Ru substituted for Al at the (211) twin boundary of θ-phase CuAl2, areal solute density 1/0.74 nm⁻² / r2SCAN (remark: not checked against measurements) / segregation energy at the most stable site, relative to a substitutional site in bulk CuAl2 (negative = favorable segregation) -1.12 eV